Computed values

crystal, space group, theory, calculated band gap [eV]
BPd₂, Pbcn, r2SCAN, 0.00